Task: estimate the RPBE result for a monoclinic RbV4O10(001) slab (C2/m) (remark: on (001), next to O and V).
Answer: energy of H2's fragments side by side in RPBE 1.50 eV

Task: estimate the RPBE result for a monoclinic TaNi2Pd(001) slab (P2_1/m) (remark: on (001), next to Pd and Ta).
Answer: energy of H2's fragments side by side in RPBE -0.42 eV

Q: What does RPBE give for a tetragonal Co3Ga4(001) slab (I-4m2) (remark: on the first side of (001), next to Co)?
A: The energy of H2's fragments side by side in RPBE is -0.07 eV.

Task: estimate the RPBE result for a rhombohedral Ti9Pt2C8(0001) slab (R-3m) (remark: on (0001), next to Pt and Ti).
Answer: energy of H2's fragments side by side in RPBE 0.19 eV

Q: What does RPBE give for the (101) surface of Pt3Ga2GeSi3 (Imm2) (remark: on the Si side of (101), next to Pt and Si)?
A: The energy of H2's fragments side by side in RPBE is 0.06 eV.